Calculated properties

Compound, Symmetry, Functional, E_g (r2SCAN+SOC) [eV]
C5H4ClN3O2, Pnma, r2SCAN + spin-orbit coupling, 2.58
K2TlCd2F7 (potassium thallium cadmium fluoride), I4/mmm, r2SCAN + spin-orbit coupling, 4.44
GeI4Mg, C2/m, r2SCAN + spin-orbit coupling, 2.44
BBa3O7P, P63mc, r2SCAN + spin-orbit coupling, 3.87
C17H16N2S, P-1, r2SCAN + spin-orbit coupling, 1.67
N12P6SeZn4, I-43m, r2SCAN + spin-orbit coupling, 4.83
Ba3BiN, P63/mmc, r2SCAN + spin-orbit coupling, 0.76
RbAgZnSe2 (rubidium silver zinc selenide), Cmme, r2SCAN + spin-orbit coupling, 2.03
TaIrCuAl, F-43m, r2SCAN + spin-orbit coupling, 0.29
ZnCoRhO4, Imma, r2SCAN + spin-orbit coupling, 0.97
Na2Ag2HgCl6 (sodium silver mercury chloride), C2/m, r2SCAN + spin-orbit coupling, 1.97
Br6Fr2LiSb, Fm-3m, r2SCAN + spin-orbit coupling, 2.55
As2LiNbO7, P1, r2SCAN + spin-orbit coupling, 3.35
C11H14AuCl4NOS, P-1, r2SCAN + spin-orbit coupling, 1.92
ClIMoO2, Cc, r2SCAN + spin-orbit coupling, 0.72
Se2TeY2, Immm, r2SCAN + spin-orbit coupling, 1.62